Computed values

| compound | system | theory | remark | average Bader charge of the cations in cation plane 1 [e] | average Bader charge of the cations in cation plane 2 [e] | average Bader charge of the cations in cation plane 3 [e] | average Bader charge of the cations in cation plane 4 [e] | average Bader charge of the cations in cation plane 5 [e] | average Bader charge of the cations in cation plane 6 [e] |
|---|---|---|---|---|---|---|---|---|---|
| IrAl/Zn0.67Mg0.33O/IrAl stack in short circuit ((0001)-oriented wurtzite film, Ir-terminated (001) electrodes) | film of 8 cation planes, ordered alloy, rarer cation arranged in zigzag chains, IrAl in the CsCl structure strained in-plane to the film, abrupt interfaces and a single domain, plane 1 at the interface P points away from | r²SCAN+rVV10 | not checked against measurements; the electrode is strained by up to 6.2% | 1.41 | 1.41 | 1.41 | 1.41 | 1.41 | 1.41 |
| a shorted capacitor of wurtzite Al0.86Sc0.14N (0001) between WSi2(110) electrodes | 8 cation planes thick, ordered alloy with zigzag chains of the rarer cation, tetragonal WSi2 strained to fit the film, abrupt single-domain model, planes counted from the interface that the polarization points away from | r²SCAN+rVV10 | not checked against measurements; the electrode is strained by up to 7.7%; an electrode reconstructed | 2.32 | 2.32 | 2.32 | 2.32 | 2.32 | 2.32 |